Computed values

r²SCAN predicts that cubic AgAu4Ca (No. 216) has a shortest Au–Au distance of 2.75 angstrom, a minimum Ag–Au interatomic distance of 3.23 angstrom and a minimum Ca–Au interatomic distance of 3.24 angstrom.
r²SCAN gives La5Rh2Ge (I4/mcm) a minimum La–Rh interatomic distance of 2.96 angstrom and a minimum La–Ge interatomic distance of 3.36 angstrom.
r²SCAN predicts that cubic MnNbRuSi (No. 216) has a minimum Mn–Si interatomic distance of 2.58 angstrom, a minimum Nb–Mn interatomic distance of 2.58 angstrom and a minimum Ru–Si interatomic distance of 2.58 angstrom.
r²SCAN predicts that monoclinic As2Ni3Zr (No. 12) has a minimum Ni–As interatomic distance of 2.24 angstrom, a minimum Zr–Ni interatomic distance of 2.82 angstrom and a minimum Zr–As interatomic distance of 2.83 angstrom.
r²SCAN gives tetragonal Cu5Ni2Pt (No. 139) a minimum Ni–Cu interatomic distance of 2.47 angstrom and a minimum Pt–Cu interatomic distance of 2.57 angstrom.
r²SCAN gives tetragonal InNi2Sc3 (No. 123) a minimum Sc–Ni interatomic distance of 2.71 angstrom and a minimum Sc–In interatomic distance of 3.13 angstrom.
r²SCAN gives tetragonal Co2CrGe (No. 123) a minimum Co–Cr interatomic distance of 2.47 angstrom and a minimum Co–Ge interatomic distance of 2.47 angstrom.
r²SCAN gives Ca2YbCu2O4Cl2 (I4/mmm) a minimum Cu–O interatomic distance of 1.94 angstrom, a minimum Yb–O interatomic distance of 2.46 angstrom, a minimum Ca–O interatomic distance of 2.51 angstrom and a minimum Cu–Cl interatomic distance of 2.82 angstrom.